We ran PET-OMAD-S+D3(BJ) (machine-learned potential) on In6As3SbP2 [P31m] (-2% uniaxial strain along [0001]) and found that its volume is 27.0 Å³/atom.
When Nb2P3Ta [#164] is calculated with GGA-PBE, the density is 7.814 g/cm³, the mean distance to the nearest neighbour is 2.532 Å, the lattice constant a is 3.590 Å, the lattice constant c is 8.751 Å and the mean distance from the P site to its 6 nearest neighbours is 2.535 Å.